formula & symmetry & system & functional & remark & highest zone-center phonon frequency [cm⁻¹] \\
\hline
InGaS2 & - & sheet & PET-OMat-S (machine-learned potential) & without LO-TO splitting & 306 \\
CaCo2Se4 & Fd-3m, #227 & - & PBEsol & without LO-TO splitting & 283 \\
ordered Sn0.75Si0.25O2 & Cmmm, #65 & +2% uniaxial strain parallel to [001] & PBE & without LO-TO splitting & 751 \\
211 MAX phase Nb2CAl & - & - & r2SCAN & without LO-TO splitting & 634 \\
SnSe & P6_3/mmc, #194 & - & PET-OMat-S (machine-learned potential) & without LO-TO splitting & 145 \\
Pt3Al & Pm-3m & - & CHGNet 0.3.0 (machine-learned potential) & without LO-TO splitting & 194 \\
KTlBr2 & P-3m1, #164 & - & SevenNet-l3i5 (machine-learned potential) & without LO-TO splitting & 110 \\
ordered Sn1.5Ge2.5C & Imm2, #44 & - & MACE-MPA-0 (machine-learned potential) & without LO-TO splitting & 424 \\